Q: What does r²SCAN give for Hf2Mo2C3 in R-3m?
A: The B$_{0}$ is 263 GPa.